formula  space group  case  functional  remark  result
ML GeS (structure type: SnS)  -  ε_biaxial = -2%, optimised from a polar initial guess  r²SCAN+rVV10  not checked against measurements  in-plane lattice constant along armchair 4.504 Å; a_zigzag 3.464 Å; thickness measured from the bottom atomic plane to the top atomic plane 2.63 Å; polar displacement of the metal atoms along the armchair direction 0.634 Å; in-plane polarization P_2D 560 pC/m; Z_eff per metal atom over its polar displacement 4.3 e
Sc/Ta co-substituted Pca2₁ Hf₀.₅Zr₀.₅O₂ (Sc on 12.5% of cation sites, Ta on 12.5% of cation sites)  -  unstressed, one Hf₁₂Zr₁₂Sc₄Ta₄O₆₄ SQS, +P to −P along the lowest unconstrained path located, 32 f.u. switched  HSE06 on r²SCAN+rVV10 geometries  not checked against measurements; the saddle is unconfirmed  energy barrier to polarisation reversal, ΔEb 45.1 meV per formula unit
amorphous SiO₂ with 4.1 OH per 100 Å² of surface  -  reaction [C4H9O3P]H* + Hf(MeCp)2Me(OMe) → [C4H9O3P]Hf(MeCp)2(OMe)* + CH4 (Hf(MeCp)2Me(OMe) = methoxo(methyl)bis(methylcyclopentadienyl)hafnium) at a full inhibitor layer of butylphosphonic acid (bound by BuPO3H2 + OH* → PC4H10O3* + H2O; 3.4 per nm²), 1.45 nm² surface unit cell  HSE06-D3(BJ)//r²SCAN+rVV10  not checked against measurements; a spectator ligand has slipped on or left its metal; one patch of a glass that a learned potential made; the slab has a lower form  E(adsorbed products) − E(separated reactants) -1.95 eV
separation of Rh(N₂)⁺ into Rh⁺ and N₂ fragments in vacuum  -  -  ωB97M-V//ωB97X-D3(BJ)  not checked against measurements; an atom's spin-orbit lowering may be too small  E_diss at 0 K 0.87 eV
nickel disilicide  No. 225  freestanding 0.31-nm-thick (111)-oriented thin film, [101̄] transport at 300 K, 3 atomic layers, two Si-terminated surfaces with an as-cut outer Si–Ni interlayer distance of 0.78 Å  RPBE on rescaled r²SCAN geometries  not checked against measurements  ballistic electrical conductance per unit width with a rigid -0.2 eV shift of the Fermi level 3.11 G₀/nm; ballistic electrical conductance per unit width with a rigid -0.1 eV shift of the Fermi level 3.73 G₀/nm; ballistic electrical conductance per unit width with a rigid +0.1 eV shift of the Fermi level 4.35 G₀/nm; ballistic electrical conductance per unit width with a rigid +0.2 eV shift of the Fermi level 4.47 G₀/nm
Si0.5Ge0.5(100)-(2×1), with one F on each dimer atom  -  etch step F(g) → F (on the site's own Ge), with none of the surface's bonds parted (the first reaction of F• near the Ge-Ge back bond of (*Ge)2GeF2; once the site has reacted with 1 F2), 1.22 nm² cell  r²SCAN+rVV10  this method missed its lab check on barriers; a barrierless path may exist; another bond may react more easily; its electronic state is in doubt; one random arrangement of the alloy; semilocal DFT tends to lower or remove radicals' barriers; the etchant has already bound at the start; the saddle covers only part of the step; the saddle may be that of another motion  activation energy of the reverse reaction 0.29 eV
gas-phase reaction BH2OH → BHO + H2  -  -  CCSD(T)//PBE0-D3(BJ)  the same calculation in ωB97M-V missed its lab check on main-group barriers  ΔH‡ at 298 K for one step 236.5 kJ mol⁻¹
Ge (Fd-3m) doped with 0.781 at.% substitutional Ga (3.4×10²⁰ cm⁻³)  -  regularly spaced neutral dopants, constrained to the pristine r2SCAN cell, no SO coupling, CBM assigned to the L point  TASK on r²SCAN geometries  not checked against measurements  shift of the valence band maximum on doping, referenced to the host atomic cores 0.055 eV; spectral weight retained by the valence band edge 98 %; Ga share of the VB edge 1.4 %; CBM shift upon doping, with host-core alignment 0.030 eV; band-unfolding weight of the CBM state 98 %; Ga character at the bottom of the conduction band 0.4 %
amorphous In-Zn oxide (In:Zn = 1:3)  -  O atom (bonded to 1 In and 3 Zn; 3.51 Å from the defect) (the lower in coupling of 2 such) at an O vacancy (charge +2; the missing O was bonded to 2 In and 2 Zn; nearest metals Zn at 1.8 Å, Zn at 2.4 Å, In at 2.6 Å, Zn at 2.6 Å and In at 2.7 Å)  HSE06 on r²SCAN geometries  such values missed their lab check; a learned potential made the glass  ¹⁷O quadrupolar coupling constant C_Q -2.54 MHz
bare Pt(111) slab  -  one impact of a neutral 6.8 eV Xe atom, 30° off-normal incidence, aimed along a line 1.75 Å from one top-layer Pt atom and 1.50 Å from another, substrate temperature 0 K, depths relative to the highest substrate atom, negative above it  r²SCAN molecular dynamics  one trajectory, not a mean  projectile's kinetic energy 113.5 fs into the simulation 3.02 eV; projectile's kinetic energy 149.5 fs into the simulation 2.56 eV; projectile's kinetic energy 209.5 fs into the simulation 2.96 eV; projectile's kinetic energy 269.5 fs into the simulation 3.01 eV; projectile's kinetic energy 299.5 fs into the simulation 2.98 eV; projectile's kinetic energy 359.5 fs into the simulation 2.92 eV
a-In-Zn-O (In:Zn = 2:1) containing an O_i defect  -  site relaxing to a peroxide at q = 0, first O: d(O–Zn) = 2.08 Å, d(O–In) = 2.18, 2.44 Å, second O: d(O–In) = 2.26, 2.27 Å, EF = E_CBM, μ_O = ½E(O₂)  HSE06 (relaxed in HSE06)  a learned potential made the glass; not checked against measurements, and a related check on crystals missed; one site in one model; includes a lasting rearrangement of the glass  defect formation energy E^f[X^q] for q = -1 0.75 eV; defect formation energy E^f[X^q] for q = -2 -0.47 eV
fluorinated monoclinic HfO2(001), with 7.6 bridging F per nm², after adsorbing 3.8 HF per nm²  -  1.05 nm² cell  r²SCAN+rVV10  the starting surface has a lower form  Q_Bader (mean) of added H bound to 1 O 0.66 e; mean H-O bond distance for added H coordinated to 1 O 0.969 Å
BCl₃ adsorbed on the amorphous Al₂O₃ surface carrying 7.2 OH per square nanometre  -  not dissociated, surface concentration 0.90E14 cm-2  r²SCAN+rVV10  not checked against measurements; one small patch, and a learned potential made the glass; the surface is metastable, as it has a lower form; a bond of the surface opens  E_ads (negative for stable adsorption) -1.87 eV
the gas-phase dissociation SiF(NH3) → SiF + NH3  -  -  r²SCAN-D4//ωB97X-D3(BJ)  not checked against measurements  BDE(0 K) 0.89 eV
Ni(NO)* → Ni* + NO* on the Al/Ni-terminated (110) surface of NiAl  -  -  optB88-vdW//rev-vdW-DF2  the same calculation in rev-vdW-DF2 missed its lab check; an earlier saddle may be higher  activation energy from the adsorbed reactant 0.68 eV
bare CoSi2(111), ending in a Si-Co-Si trilayer  -  C atom (in CO; bonded to O, and to Co of the surface) of reacted W(CO)6 (split into C5O5W (on Co and Si) and CO (on Co)), coverage 0.91 per nm²  r²SCAN on r²SCAN+rVV10 geometries  other products may be lower  ground-state q_Bader(C) 0.84 e; Bader charge on core-ionised C, counting the hole's positive charge 0.13 e; adsorbate Bader electron gain in the core-hole state (overstates charge transfer) 1.11